Computed values

Q: What does SevenNet-l3i5 (machine-learned potential) give for Co₃Al₄ (I4/mmm, #139) (remark: without LO-TO splitting)?
A: The highest phonon wavenumber at q = 0 (without LO–TO splitting) is 428 cm⁻¹.

Q: What does PET-OMat-S (machine-learned potential) give for SrAu₂P₂ (I4/mmm, #139) (remark: without LO-TO splitting)?
A: The highest phonon wavenumber at q = 0 (without LO–TO splitting) is 293 cm⁻¹.

Task: estimate the PBEsol result for Cu₂In₃Sb₂ (C2/m, #12) (remark: without LO-TO splitting).
Answer: highest phonon wavenumber at q = 0 (without LO–TO splitting) 160 cm⁻¹

Task: estimate the PBEsol result for M-carbon (C) (remark: without LO-TO splitting).
Answer: highest phonon wavenumber at q = 0 (without LO–TO splitting) 1396 cm⁻¹
As measured, C (diamond, Fd-3m) has a highest zone-centre phonon of 1331 cm⁻¹ (Raman).

Q: What does PBEsol give for LaRuPtSi₂ (P4/nmm, #129) (remark: without LO-TO splitting)?
A: The highest phonon wavenumber at q = 0 (without LO–TO splitting) is 373 cm⁻¹.

Q: What does PET-OMat-S (machine-learned potential) give for SrLi₂Ag (Cmcm, #63) (remark: without LO-TO splitting)?
A: The highest phonon wavenumber at q = 0 (without LO–TO splitting) is 309 cm⁻¹.

Task: estimate the MACE-MPA-0 (machine-learned potential) result for TiTaCo4Ag2 (P-4m2) (remark: without LO-TO splitting).
Answer: highest phonon wavenumber at q = 0 (without LO–TO splitting) 256 cm⁻¹

Q: What does PBEsol give for MoCo6Ti5 (Cmmm) (remark: without LO-TO splitting)?
A: The highest phonon wavenumber at q = 0 (without LO–TO splitting) is 324 cm⁻¹.

Task: estimate the MACE-MPA-0 (machine-learned potential) result for BeHgMgS₃ (Imm2, #44) (remark: without LO-TO splitting).
Answer: highest phonon wavenumber at q = 0 (without LO–TO splitting) 491 cm⁻¹

Task: estimate the rVV10 result for C₅H₄N₂O₂ (P2₁/m, #11) (under an applied pressure of 3 GPa) (remark: without LO-TO splitting).
Answer: highest phonon wavenumber at q = 0 (without LO–TO splitting) 3237 cm⁻¹

Task: estimate the SevenNet-0 (machine-learned potential) result for Cs₂NbBr₂I₄ (I4/mmm, #139) (remark: without LO-TO splitting).
Answer: highest phonon wavenumber at q = 0 (without LO–TO splitting) 223 cm⁻¹

Task: estimate the MACE-MPA-0 (machine-learned potential) result for CsGeO (I4/mmm, #139) (remark: doubtful: it relaxed to a cell whose proportions differ from the given one's by over 8%; without LO-TO splitting).
Answer: highest phonon wavenumber at q = 0 (without LO–TO splitting) 698 cm⁻¹